First-principles data

Sc2TaNbO8 (space group Cm) by DFT-r2SCAN -> ΔH<sub>f</sub> -3.4 eV per atom
NaHg<sub>2</sub>GaO<sub>4</sub> (space group I-42m) by DFT (LDA) -> ΔH<sub>f</sub> -1.2 eV per atom
Al4Sb3P (space group Imma) by DFT-PBEsol -> ΔH<sub>f</sub> -0.1 eV per atom
Sr<sub>5</sub>Si<sub>4</sub> (space group C2/m) by DFT-r2SCAN -> ΔH<sub>f</sub> -0.5 eV per atom
Ba<sub>3</sub>Au<sub>3</sub>Ag<sub>2</sub> (space group Cmcm) by MACE-MPA-0 (machine-learned potential) -> ΔH<sub>f</sub> -0.6 eV per atom
aluminum thiophosphate (AlPS<sub>4</sub>) (space group C2/m) by r²SCAN+D4 (remark: doubtful: it includes the strain energy of another functional's geometry) -> ΔH<sub>f</sub> -0.7 eV per atom
Sc<sub>2</sub>NbZn (space group P4/mmm) by r²SCAN+SOC -> ΔH<sub>f</sub> -0.1 eV per atom
Ba<sub>5</sub>SrS<sub>4</sub>O<sub>2</sub> (space group C2/m) by SevenNet-0 (machine-learned potential) -> ΔH<sub>f</sub> -2.2 eV per atom
GaAl<sub>4</sub>PSb<sub>4</sub> (space group Imm2) by DFT-PBEsol -> ΔH<sub>f</sub> -0.2 eV per atom
BaPd<sub>2</sub>Sn<sub>2</sub> (space group P4/nmm) by DFT-r2SCAN -> ΔH<sub>f</sub> -0.8 eV per atom
Nb<sub>2</sub>W<sub>2</sub>Mo<sub>3</sub> (space group C2/m) by DFT (LDA) (remark: doubtful: it includes the strain energy of another functional's geometry) -> ΔH<sub>f</sub> -0.1 eV per atom
BaCa<sub>3</sub>Zn<sub>2</sub>N<sub>2</sub>Sb<sub>2</sub> (space group Pm) by SCAN (remark: doubtful: it includes the strain energy of another functional's geometry) -> ΔH<sub>f</sub> -0.9 eV per atom
MoPd<sub>8</sub> (space group I4/mmm) by MACE-MPA-0 (machine-learned potential) -> ΔH<sub>f</sub> -0.1 eV per atom
Sn2PtS6 (space group C2/m) by rVV10 -> ΔH<sub>f</sub> -0.5 eV per atom
Zr<sub>2</sub>N<sub>2</sub>O (space group I4/mmm) by DFT (LDA) (remark: doubtful: it includes the strain energy of another functional's geometry) -> ΔH<sub>f</sub> -2.5 eV per atom
ScAgZrS<sub>4</sub> (space group Imma) by PET-OMat-S (machine-learned potential) -> ΔH<sub>f</sub> -1.4 eV per atom